monoclinic hafnium(IV) oxide, H interstitial, M<sub>tot</sub> = 0 μ_B at q = +1, M<sub>tot</sub> = 1 μ_B at q = 0, metastable state at q = 0 / HSE06 (remark: one charge is never the lowest (negative U); such values missed their lab check) / relaxation energy (charge +1, from the geometry of charge 0) 1.01 eV / Huang Rhys factor (charge +1, from the geometry of charge 0) 25 / effective phonon energy (charge +1, along the +1/0 configuration coordinate) 33 meV / effective phonon energy (charge 0, along the +1/0 configuration coordinate) 29 meV
α-quartz silicon(IV) oxide (P3<sub>2</sub>21, no. 154), Ir interstitial, total magnetic moment 1 μB for q = 0 and 0 μB for q = -1 / HSE06 (remark: such values missed their lab check) / relaxation energy (charge 0, from the geometry of charge -1) 1.22 eV / Huang Rhys factor (charge 0, from the geometry of charge -1) 57 / effective phonon energy (charge 0, along the 0/-1 configuration coordinate) 16 meV / relaxation energy (charge -1, from the geometry of charge 0) 1.37 eV / Huang Rhys factor (charge -1, from the geometry of charge 0) 52 / effective phonon energy (charge -1, along the 0/-1 configuration coordinate) 21 meV